Calculated properties

Within r2SCAN, Ba3AgPdO6 in R-3c is found to have a per-atom electron population of the occupied Ag(4d) states of 9.7, a centre of gravity of the occupied Ag 4d states with respect to the Fermi energy of -3.00 eV, a per-atom electron population of the occupied Ba(5p) states of 5.8, a centre of gravity of the occupied Ba 5p states with respect to the Fermi energy of -11.30 eV, a per-atom electron population of the occupied Pd(4d) states of 7.9 and a centre of gravity of the occupied Pd 4d states with respect to the Fermi energy of -4.18 eV.

Within r2SCAN, Ni2PdZn4 in I4/mmm is found to have a per-atom electron population of the occupied Ni(3d) states of 9.1, a centre of gravity of the occupied Ni 3d states with respect to the Fermi energy of -1.75 eV, a per-atom electron population of the occupied Pd(4d) states of 9.6, a centre of gravity of the occupied Pd 4d states with respect to the Fermi energy of -3.73 eV, a per-atom electron population of the occupied Zn(3d) states of 10 and a centre of gravity of the occupied Zn 3d states with respect to the Fermi energy of -7.40 eV.

Within r2SCAN+rVV10, KCr5Te8 in #12 is found to have a per-atom electron population of the occupied K(3p) states of 6.0, a centre of gravity of the occupied K 3p states with respect to the Fermi energy of -15.11 eV, a per-atom electron population of the occupied Cr(3d) states of 4.9, a centre of gravity of the occupied Cr 3d states with respect to the Fermi energy of -2.39 eV, a per-atom electron population of the occupied Te(5s) states of 1.8 and a centre of gravity of the occupied Te 5s states with respect to the Fermi energy of -11.37 eV.

Within r2SCAN, La4RhSn in #15 is found to have a per-atom electron population of the occupied La(5d) states of 2.2, a centre of gravity of the occupied La 5d states with respect to the Fermi energy of -1.66 eV, a per-atom electron population of the occupied La(4f) states of 0.2, a centre of gravity of the occupied La 4f states with respect to the Fermi energy of -1.59 eV, a per-atom electron population of the occupied Rh(4d) states of 8.2 and a centre of gravity of the occupied Rh 4d states with respect to the Fermi energy of -3.01 eV.

Rb2Zn(SeO3)2 in R-3m was studied in r2SCAN, where its per-atom electron population of the occupied O(2p) states equals 5.0 and its barycentre of the filled part of the O 2p band referenced to the valence band edge Ev equals -2.23 eV.

Within r2SCAN, V6Mo5Ge in #71 is found to have a per-atom electron population of the occupied Ge(4p) states of 3.1 and a centre of gravity of the occupied Ge 4p states with respect to the Fermi energy of -3.94 eV.

Within r2SCAN, Sr2Cu7 in #166 is found to have a per-atom electron population of the occupied Cu(3d) states of 9.8 and a centre of gravity of the occupied Cu 3d states with respect to the Fermi energy of -3.09 eV.

La2Ni12Si7 in #174 was studied in r2SCAN, where its per-atom electron population of the occupied Si(3p) states equals 3.1 and its centre of gravity of the occupied Si 3p states with respect to the Fermi energy equals -4.04 eV.

Within r2SCAN+rVV10, RuC4O4I2 in C2/c is found to have a per-atom electron population of the occupied Ru(4d) states of 7.0, a barycentre of the filled part of the Ru 4d band referenced to the valence band edge Ev of -3.63 eV, a per-atom electron population of the occupied C(2p) states of 2.1, a barycentre of the filled part of the C 2p band referenced to the valence band edge Ev of -6.55 eV, a per-atom electron population of the occupied O(2p) states of 4.3 and a barycentre of the filled part of the O 2p band referenced to the valence band edge Ev of -6.78 eV.

Within r2SCAN, Ti4MnCo in #123 is found to have a per-atom electron population of the occupied Ti(3d) states of 3.0, a centre of gravity of the occupied Ti 3d states with respect to the Fermi energy of -1.40 eV, a per-atom electron population of the occupied Mn(3d) states of 5.6, a centre of gravity of the occupied Mn 3d states with respect to the Fermi energy of -2.63 eV, a per-atom electron population of the occupied Co(3d) states of 7.8 and a centre of gravity of the occupied Co 3d states with respect to the Fermi energy of -2.40 eV.

BaAu2In in Pnma was studied in r2SCAN, where its per-atom electron population of the occupied Ba(5p) states equals 6.0, its centre of gravity of the occupied Ba 5p states with respect to the Fermi energy equals -14.08 eV, its per-atom electron population of the occupied Au(5d) states equals 9.7, its centre of gravity of the occupied Au 5d states with respect to the Fermi energy equals -4.67 eV, its per-atom electron population of the occupied In(5s) states equals 1.5 and its centre of gravity of the occupied In 5s states with respect to the Fermi energy equals -5.64 eV.

Within r2SCAN, Na4SrSi3O9 in #155 is found to have a per-atom electron population of the occupied Si(3p) states of 1.0, a barycentre of the filled part of the Si 3p band referenced to the valence band edge Ev of -3.85 eV, a per-atom electron population of the occupied O(2p) states of 5.2 and a barycentre of the filled part of the O 2p band referenced to the valence band edge Ev of -1.98 eV.

Pd3Cu2Ga4 in #12 was studied in r2SCAN, where its per-atom electron population of the occupied Ga(4p) states equals 2.2 and its centre of gravity of the occupied Ga 4p states with respect to the Fermi energy equals -4.13 eV.

Within r2SCAN, La2Zn5Ge3 in Ibam is found to have a per-atom electron population of the occupied La(5d) states of 2.5, a centre of gravity of the occupied La 5d states with respect to the Fermi energy of -2.98 eV, a per-atom electron population of the occupied La(4f) states of 0.2, a centre of gravity of the occupied La 4f states with respect to the Fermi energy of -1.74 eV, a per-atom electron population of the occupied Zn(3d) states of 9.9 and a centre of gravity of the occupied Zn 3d states with respect to the Fermi energy of -7.99 eV.

Within r2SCAN, Mg2ZrIr3 in #65 is found to have a per-atom electron population of the occupied Zr(4d) states of 3.1, a centre of gravity of the occupied Zr 4d states with respect to the Fermi energy of -3.14 eV, a per-atom electron population of the occupied Ir(5d) states of 8.3 and a centre of gravity of the occupied Ir 5d states with respect to the Fermi energy of -2.55 eV.

Within r2SCAN, c-In2O3 is found to have a per-atom electron population of the occupied In(5s) states of 0.6, a barycentre of the filled part of the In 5s band referenced to the valence band edge Ev of -4.48 eV, a per-atom electron population of the occupied In(5p) states of 0.7, a barycentre of the filled part of the In 5p band referenced to the valence band edge Ev of -2.67 eV, a per-atom electron population of the occupied O(2p) states of 4.9 and a barycentre of the filled part of the O 2p band referenced to the valence band edge Ev of -1.90 eV.